Calculated properties

Q: What does r²SCAN give for an O atom (bonded to 3 In at 2.07 to 2.19 Å) in In$_2$O$_3$ (amorphous) (no defects, quench #4) (remark: such values missed their lab check; a learned potential made the glass)?
A: The electric quadrupole coupling constant C_Q of the O-17 nucleus is 6.00 MHz and the quadrupole asymmetry parameter η is 0.48.

Task: estimate the LAK on r2SCAN geometries result for an O atom (bonded to 2 Ga and 1 Zn; 2.54 Å from the defect) at interstitial H (charge -1; as H on metal; nearest metals In at 1.9 Å, Zn at 2.1 Å, Ga at 2.1 Å, Zn at 2.3 Å and In at 3.1 Å) in InGaZnO$_4$ (amorphous) (remark: such values missed their lab check; a learned potential made the glass; usually not the lowest form at this charge).
Answer: electric quadrupole coupling constant C_Q of the O-17 nucleus 2.97 MHz

Q: What does LAK on r2SCAN geometries give for an O atom (bonded to 2 In and 1 Ga; 2.81 Å from the defect) at interstitial H (charge +1; as a hydroxyl; nearest metals Ga at 2.4 Å, In at 2.7 Å, In at 2.8 Å, Ga at 2.9 Å and Zn at 3.0 Å) in a-InGaZnO (In:Ga:Zn = 2:1:1) (remark: such values missed their lab check; a learned potential made the glass)?
A: The electric quadrupole coupling constant C_Q of the O-17 nucleus is 4.60 MHz.

Task: estimate the HSE06 on r2SCAN geometries result for an O atom (neighbours Ga at 1.82 Å (which has 4 O), In at 2.13 Å (5 O), In at 2.17 Å (6 O); 2.49 Å from the defect) at interstitial H (charge -1; as H on metal; nearest metals Ga at 1.7 Å, In at 1.9 Å, Zn at 2.2 Å, Ga at 3.0 Å and In at 3.4 Å) in a-InGaZnO (In:Ga:Zn = 3:1:2) (remark: such values missed their lab check; a learned potential made the glass; the structure isn't a minimum in HSE06; usually not the lowest form at this charge; the sign means little, as η is near 1).
Answer: electric quadrupole coupling constant C_Q of the O-17 nucleus 4.43 MHz and quadrupole asymmetry parameter η 0.98

Task: estimate the LAK on r2SCAN geometries result for an O atom (bonded to 4 In; 3.11 Å from the defect) at interstitial H (charge -1; as a hydroxyl; nearest metals Ga at 2.4 Å, In at 2.6 Å, In at 2.7 Å, In at 2.8 Å and In at 3.2 Å) in a-InGaZnO (In:Ga:Zn = 4:1:1) (remark: such values missed their lab check; a learned potential made the glass; metals trap two of the electrons, and in HSE06 such forms are almost never as stable as charge +1; includes a lasting rearrangement of the glass).
Answer: electric quadrupole coupling constant C_Q of the O-17 nucleus 2.47 MHz

Task: estimate the HSE06 on r2SCAN geometries result for an O atom (bonded to 3 Ga at 1.85 to 1.87 Å) in amorphous In-Ga oxide (In:Ga = 1:5) (defect-free, quenched sample 2) (remark: such values missed their lab check; a learned potential made the glass).
Answer: electric quadrupole coupling constant C_Q of the O-17 nucleus 5.13 MHz

Q: What does HSE06 on r2SCAN geometries give for an O atom (bonded to 3 In and 1 Zn; 3.24 Å from the defect) at an O vacancy (charge 0; the missing O was bonded to 3 In; nearest metals In at 1.6 Å, In at 2.0 Å, In at 2.3 Å, In at 3.6 Å and In at 3.6 Å) in amorphous In-Zn mixed oxide with a molar In-to-Zn ratio of 2:1 (remark: such values missed their lab check; a learned potential made the glass; it may ionize in a larger cell)?
A: The electric quadrupole coupling constant C_Q of the O-17 nucleus is -3.00 MHz.

Task: estimate the HSE06 on r2SCAN geometries result for an O atom (bonded to 1 In, 1 Ga and 1 Zn; 2.75 Å from the defect) at an O vacancy holding one H (charge -1; as H on metal; the missing O was bonded to 3 In and 1 Zn; nearest metals In at 1.9 Å, In at 2.2 Å, In at 2.2 Å, In at 2.4 Å and Zn at 2.9 Å) in amorphous In-Ga-Zn oxide (In:Ga:Zn = 4:2:3) (remark: such values missed their lab check; a learned potential made the glass; it may ionize in a larger cell; metals trap two of the electrons, and in HSE06 such forms are almost never as stable as charge +1).
Answer: electric quadrupole coupling constant C_Q of the O-17 nucleus 5.06 MHz

Task: estimate the HSE06 on r2SCAN geometries result for an O atom (bonded to 1 In, 1 Ga and 2 Zn; 3.40 Å from the defect) at an O vacancy holding one H (charge +1; as H on metal; the missing O was bonded to 1 In, 2 Ga and 1 Zn; nearest metals Zn at 1.9 Å, In at 2.0 Å, Ga at 2.4 Å, Ga at 2.9 Å and Ga at 3.2 Å) in a-InGaZnO (In:Ga:Zn = 1:2:1) (remark: such values missed their lab check; a learned potential made the glass; includes a lasting rearrangement of the glass).
Answer: electric quadrupole coupling constant C_Q of the O-17 nucleus 3.52 MHz

Q: What does LAK on r2SCAN geometries give for an O atom (bonded to 2 In and 1 Ga; 3.45 Å from the defect) at interstitial H (charge +1; as a hydroxyl; nearest metals Ga at 2.4 Å, In at 2.7 Å, In at 2.7 Å, Ga at 3.0 Å and Zn at 3.3 Å) in a-InGaZnO (In:Ga:Zn = 1:3:2) (remark: such values missed their lab check; a learned potential made the glass; the sign means little, as η is near 1)?
A: The electric quadrupole coupling constant C_Q of the O-17 nucleus is 3.32 MHz.

Task: estimate the LAK on r2SCAN geometries result for an O atom (bonded to 1 In, 2 Ga and 1 Zn; 2.87 Å from the defect) at an O vacancy holding one H (charge +1; as H on metal; the missing O was bonded to 1 In, 1 Ga and 1 Zn; nearest metals Ga at 1.8 Å, Zn at 2.0 Å, In at 2.5 Å, Zn at 3.3 Å and In at 3.8 Å) in a-InGaZnO (In:Ga:Zn = 5:1:6) (remark: such values missed their lab check; a learned potential made the glass).
Answer: electric quadrupole coupling constant C_Q of the O-17 nucleus 2.70 MHz

Q: What does HSE06 on r2SCAN geometries give for an O atom (bonded to 1 In and 3 Zn; 3.49 Å from the defect) at an O vacancy holding one H (charge +1; as H on metal; the missing O was bonded to 1 In and 4 Zn; nearest metals Zn at 1.8 Å, Zn at 2.2 Å, In at 2.2 Å, Zn at 2.6 Å and Zn at 2.7 Å) in amorphous In-Zn mixed oxide with a molar In-to-Zn ratio of 1:5 (remark: such values missed their lab check; a learned potential made the glass)?
A: The electric quadrupole coupling constant C_Q of the O-17 nucleus is -4.20 MHz.

Q: What does LAK on r2SCAN geometries give for an O atom (bonded to 3 In and 1 Zn; 2.85 Å from the defect) at interstitial H (charge -1; as H on metal; nearest metals Ga at 1.7 Å, In at 1.8 Å, Zn at 2.7 Å, In at 3.2 Å and In at 3.3 Å) in a-InGaZnO (In:Ga:Zn = 3:1:1) (remark: such values missed their lab check; a learned potential made the glass; usually not the lowest form at this charge)?
A: The electric quadrupole coupling constant C_Q of the O-17 nucleus is -1.52 MHz.

Q: What does LAK on r2SCAN geometries give for an O atom (bonded to 3 In and 1 Zn; 3.58 Å from the defect) at an O vacancy holding two H (charge 0; as two H on metals; the missing O was bonded to 1 In and 3 Zn; nearest metals Zn at 2.1 Å, Zn at 2.1 Å, Zn at 2.3 Å, In at 2.3 Å and Zn at 3.2 Å) in amorphous In-Zn mixed oxide with a molar In-to-Zn ratio of 1:3 (remark: such values missed their lab check; a learned potential made the glass)?
A: The electric quadrupole coupling constant C_Q of the O-17 nucleus is 3.18 MHz.

Q: What does r²SCAN give for an O atom (bonded to 2 In and 1 Zn at 1.87 to 2.13 Å) in amorphous In-Zn mixed oxide with a molar In-to-Zn ratio of 1:1 (no defects, quench #4) (remark: such values missed their lab check; a learned potential made the glass)?
A: The electric quadrupole coupling constant C_Q of the O-17 nucleus is 3.13 MHz and the quadrupole asymmetry parameter η is 0.09.

Q: What does LAK on r2SCAN geometries give for an O atom (bonded to 1 Ga and 2 Zn; 3.31 Å from the defect) at interstitial H (charge -1; as H on metal; nearest metals Zn at 1.6 Å, Zn at 2.0 Å, Zn at 2.5 Å, Zn at 2.7 Å and Zn at 3.1 Å) in amorphous In-Ga-Zn oxide (In:Ga:Zn = 1:1:4) (remark: such values missed their lab check; a learned potential made the glass; usually not the lowest form at this charge)?
A: The electric quadrupole coupling constant C_Q of the O-17 nucleus is 3.99 MHz.

Q: What does HSE06 on r2SCAN geometries give for an O atom (bonded to 3 In and 1 Ga; 2.79 Å from the defect) at an O vacancy holding one H (charge -1; as H on metal; the missing O was bonded to 2 In, 1 Ga and 1 Zn; nearest metals In at 1.5 Å, In at 1.8 Å, In at 2.6 Å, In at 2.8 Å and Ga at 3.4 Å) in a-InGaZnO (In:Ga:Zn = 2:3:1) (remark: such values missed their lab check; a learned potential made the glass; metals trap two of the electrons, and in HSE06 such forms are almost never as stable as charge +1)?
A: The electric quadrupole coupling constant C_Q of the O-17 nucleus is -3.62 MHz.

Q: What does HSE06 on r2SCAN geometries give for an O atom (bonded to 4 In; 3.33 Å from the defect) at interstitial H (charge +1; as a hydroxyl; nearest metals In at 2.4 Å, Ga at 2.7 Å, In at 2.7 Å, In at 2.8 Å and In at 2.9 Å) in amorphous In-Ga oxide (In:Ga = 3:1) (remark: such values missed their lab check; a learned potential made the glass; the sign means little, as η is near 1)?
A: The electric quadrupole coupling constant C_Q of the O-17 nucleus is 1.89 MHz.

Q: What does LAK on r2SCAN geometries give for an O atom (bonded to 1 In, 1 Ga and 2 Zn; 3.78 Å from the defect) at an O vacancy holding two H (charge +2; as one H on metal and a hydroxyl; the missing O was bonded to 3 Ga; nearest metals Ga at 1.8 Å, Ga at 2.4 Å, Ga at 2.8 Å, Ga at 2.9 Å and Ga at 3.1 Å) in a-InGaZnO (In:Ga:Zn = 1:4:1) (remark: such values missed their lab check; a learned potential made the glass)?
A: The electric quadrupole coupling constant C_Q of the O-17 nucleus is -2.84 MHz.

Task: estimate the HSE06 on r2SCAN geometries result for an O atom (bonded to 2 Ga and 2 Zn; 3.30 Å from the defect) at interstitial H (charge +1; as a hydroxyl; nearest metals Zn at 2.4 Å, Ga at 2.5 Å, Zn at 2.6 Å, Zn at 2.8 Å and Zn at 2.9 Å) in a-InGaZnO (In:Ga:Zn = 1:3:6) (remark: such values missed their lab check; a learned potential made the glass).
Answer: electric quadrupole coupling constant C_Q of the O-17 nucleus 3.60 MHz

Task: estimate the r2SCAN with semicore states result for an O atom (bonded to 4 Ga at 1.94 to 2.30 Å) in Ga$_2$O$_3$ (amorphous) (no defects, quench #1) (remark: such values missed their lab check; a learned potential made the glass).
Answer: electric quadrupole coupling constant C_Q of the O-17 nucleus -3.56 MHz

Task: estimate the r²SCAN result for an O atom (bonded to 2 In and 1 Ga; to 2 In, 1 Ga and 1 Zn without the defect; 2.56 Å from the defect) at interstitial H (charge -1; as H on metal; nearest metals Ga at 1.8 Å, In at 2.0 Å, Zn at 2.4 Å, In at 2.5 Å and Ga at 2.8 Å) in a-InGaZnO (In:Ga:Zn = 3:2:1) (remark: such values missed their lab check; a learned potential made the glass; usually not the lowest form at this charge; includes a lasting rearrangement of the glass).
Answer: electric quadrupole coupling constant C_Q of the O-17 nucleus 3.26 MHz and quadrupole asymmetry parameter η 0.57

Task: estimate the r²SCAN result for an O atom (bonded to 2 In and 2 Ga; 2.72 Å from the defect) at an O vacancy (charge 0; the missing O was bonded to 1 In and 2 Ga; nearest metals Ga at 1.7 Å, Ga at 1.7 Å, In at 2.5 Å, In at 2.9 Å and Ga at 3.2 Å) in amorphous In-Ga oxide (In:Ga = 1:1) (remark: such values missed their lab check; a learned potential made the glass).
Answer: electric quadrupole coupling constant C_Q of the O-17 nucleus -0.91 MHz and quadrupole asymmetry parameter η 0.59

Task: estimate the r2SCAN with semicore states result for an O atom (bonded to 1 In, 1 Ga and 2 Zn at 1.90 to 2.24 Å) in a-InGaZnO (In:Ga:Zn = 5:1:3) (no defects, quench #4) (remark: such values missed their lab check; a learned potential made the glass).
Answer: electric quadrupole coupling constant C_Q of the O-17 nucleus 2.50 MHz

Task: estimate the r²SCAN result for an O atom (of a hydroxyl; neighbours Zn at 1.97 Å (which has 6 O), Ga at 2.17 Å (5 O), In at 2.22 Å (5 O); H at 1.000 Å; 1.0 Å from the defect) at interstitial H (charge -1; as a hydroxyl; nearest metals Zn at 2.5 Å, Zn at 2.5 Å, Zn at 2.6 Å, Ga at 2.7 Å and In at 2.8 Å) in a-InGaZnO (In:Ga:Zn = 1:1:2) (remark: such values missed their lab check; a learned potential made the glass; metals trap two of the electrons, and in HSE06 such forms are almost never as stable as charge +1; includes a lasting rearrangement of the glass).
Answer: electric quadrupole coupling constant C_Q of the O-17 nucleus -4.62 MHz and quadrupole asymmetry parameter η 0.53

Task: estimate the r²SCAN result for an O atom (bonded to 3 In at 2.07 to 2.15 Å) in amorphous In-Zn mixed oxide with a molar In-to-Zn ratio of 5:1 (no defects, quench #2) (remark: such values missed their lab check; a learned potential made the glass).
Answer: electric quadrupole coupling constant C_Q of the O-17 nucleus 1.97 MHz and quadrupole asymmetry parameter η 0.52